CaFePN (P4/nmm) by PBEsol -> N(E) within ~0.4 eV of EF 0.379 states/eV per atom
BaCuCrAs2 (No. 119), neutral Cr on the As site (CrAs), supercell size: 25 atoms by r²SCAN+rVV10 -> N(E) within ~0.4 eV of EF 0.430 states/eV per atom, near-EF spin polarization 70.86 %, total spin moment ms of the cell 20.33 μ_B, maximum local spin moment 3.934 μ_B
Ti5Ga2N3 (No. 166), Sn on the Ti site (SnTi) (site 3 of 3), with 20% tin by PBEsol -> N(E) within ~0.4 eV of EF 0.389 states/eV per atom
Hf2Zr5NbN8 (No. 10), neutral Nb on the Zr site (NbZr) (site 2 of 2), supercell size: 32 atoms by r²SCAN+D3(BJ) -> N(E) within ~0.4 eV of EF 0.321 states/eV per atom